Calculated properties

r²SCAN run on VIrBe4 in F-43m, (111) surface finished: surface energy = 2.6 J/m²
AMSET without the carriers' screening of phonons (r2SCAN's bands fitted to HSE06's, with spin-orbit coupling) run on Ga2SiS in I-42d, tetragonal finished: mobility of holes at 600 K by AMSET = 22 cm²/(V s), peak power factor with holes at 600 K by AMSET = 51.6 μW/(cm K²), Seebeck coefficient with 10¹⁹ holes per cm³ at 600 K by AMSET = 534 μV/K, peak figure of merit with holes at 600 K for an assumed lattice = 1.56, mobility of holes at 600 K by AMSET along the second-best axis = 23 cm²/(V s), rate at which polar phonons scatter holes in the pure crystal at 600 K = 87.6 per ps
r2SCAN+rVV10 run on SnGa4As2Se in I-42m, tetragonal finished: bulk modulus = 62 GPa
HSE06 run on ZnCu2SiTeSe3 in Cm, monoclinic (remark: with a line 91% as strong at 408 cm⁻¹) finished: frequency of the strongest infrared line in HSE06 = 377 cm⁻¹
r2SCANh run on Mo2As2O9 in Pbcn, orthorhombic finished: calculated least direct gap = 2.84 eV, calculated band gap with spin-orbit coupling = 2.79 eV, density = 4.53 g/cm³, energy above competing phases = 23 meV/atom
r2SCAN+rVV10 run on In3CdLi4 in Im-3m, cubic finished: shear modulus = 23 GPa, Young's modulus = 58 GPa
r²SCAN run on Cr5Se8 in C2/m, monoclinic finished: volume = 20 Å³ per atom
r²SCAN run on Sc4As3S in Pm-3m finished: shear modulus = 67 GPa, Young's modulus = 162 GPa
r2SCAN+rVV10 run on Ga2Co3Ta in P-3m1, trigonal finished: calculated band gap = 0.0 eV
r²SCAN run on BiLuO2 in R-3m, rhombohedral finished: magnetic moment = 0.0 μB per atom
r²SCAN run on Cu4Sm3Ge4 in Immm, orthorhombic finished: plasma energy in r2SCAN = 3.15 eV, resistivity at 300 K of a square wire 8 nm wide in r2SCAN = 33.6 μΩ cm, phonon-limited resistivity at 77 K by Ziman's formula in r2SCAN = 4.19 μΩ cm, Drude lifetime of the electrons at 300 K in r2SCAN = 20.5 fs, rise of the phonon-limited resistivity with temperature at 300 K in r2SCAN = 0.355 % per K, ratio of the highest to the lowest resistivity by direction = 2.36
Meep, on r2SCAN run on Sc6Ir2O in Fm-3m finished: wire-grid extinction ratio at 248 nm = 24.7 dB, wire-grid transmittance at 248 nm = 45 %
r²SCAN run on Ga3RhCa3 in Imm2, orthorhombic finished: shear modulus = 24 GPa, Young's modulus = 60 GPa
r2SCAN+rVV10 run on Sn2Tl2S5 in C2/c, monoclinic finished: shear modulus = 15 GPa, Young's modulus = 40 GPa
r²SCAN run on Cu3SbSe4 in I-42m finished: root-mean-square Fermi velocity = 3.37 10⁵ m/s, plasma frequency along a = 1.90 eV, plasma frequency along b = 1.90 eV, plasma frequency along c = 1.48 eV
r2SCAN+rVV10 run on Al3La4O10 in I4/mmm, tetragonal finished: magnetic moment = 0.0 μB per atom
r²SCAN run on defect chalcopyrite HgIn2Te4 in I-4 finished: bulk modulus = 25 GPa; vs experiment: HgIn2Te4 (defect stannite, I-42m): bulk modulus 29.9 GPa (single crystal, 77 K, ultrasonic)
r2SCAN with the gap of HSE06, with independent particles run on Ta7Zr9Ca16O41N7 in P1, triclinic finished: film's extinction coefficient k at 365 nm = 0.00, film's refractive index n at 365 nm = 2.37
r²SCAN run on CoFeMn6 in P4/mmm, tetragonal finished: density = 7.24 g/cm³, energy above competing phases = 59 meV/atom, cohesive energy = 3.62 eV/atom, states at Fermi level = 0.35 per eV per atom
r²SCAN run on ScRbO2 in R-3m, rhombohedral finished: lattice thermal conductivity along a at 300 K by the Boltzmann equation in r2SCAN = 9.84 W/(m K), lattice thermal conductivity along b at 300 K by the Boltzmann equation in r2SCAN = 9.84 W/(m K), lattice thermal conductivity along c at 300 K by the Boltzmann equation in r2SCAN = 6.07 W/(m K), free path beyond which half of the heat is carried at 300 K by the Boltzmann equation in r2SCAN = 16.9 nm, mean lattice thermal conductivity with one isotope of each element at 300 K by the Boltzmann equation in r2SCAN = 8.64 W/(m K), share of the heat-carrying phonons' scattering that is by four-phonon collisions at 300 K by the Boltzmann equation in r2SCAN = 10.1 %
Boltzmann equation in the hybrid HSE06 run on Ta4Ba5O15 in P-3m1, trigonal finished: share of the lattice thermal conductivity that is tunnelling between modes at 300 K by the Boltzmann equation in HSE06 = 17.44 %, ratio of the best direction's lattice thermal conductivity to the worst's at 300 K by the Boltzmann equation in HSE06 = 1.70, lattice thermal conductivity in its worst direction at 300 K by the Boltzmann equation in HSE06 = 1.81 W/(m K), mean width of the phonons, as a share of their frequency, at 300 K by the Boltzmann equation in HSE06 = 2.30 %, mean lattice thermal conductivity in HSE06 at 300 K = 2.66 W/(m K)
a learned potential, harmonic, on a structure that the potential relaxed and DFT didn't run on Sr4CaO5 in R-3m finished: lowest optical phonon at Γ (negative if imaginary) by a learned potential = 73 cm⁻¹, highest phonon at Γ without the LO shift by a learned potential = 497 cm⁻¹, lowest phonon among the waves that double the cell (negative if imaginary) by a learned potential = 40 cm⁻¹, most imaginary phonon (negative, or 0 if there is none) by a learned potential = 0 cm⁻¹, top of the phonon spectrum by a learned potential = 536 cm⁻¹, mean phonon frequency by a learned potential = 241 cm⁻¹
r2SCAN, Reuss's bound at 300 K run on CdBiO3 in R3, rhombohedral finished: Reuss bulk modulus at 300 K by r2SCAN = 106.1 GPa
an optimally tuned hybrid with spin-orbit coupling run on HfZnO3 in R-3c, rhombohedral finished: calculated band gap = 5.9 eV